Calculated properties

We ran DFT-r2SCAN on LaPdPt$_2$Si$_2$ [P$\bar{3}$m1, No. 164] and found that its colour parameter L* is 75, its a* (CIELAB colour) is 7, its b* (CIELAB color) is 10 and its chroma (C*$_{ab}$) is 12.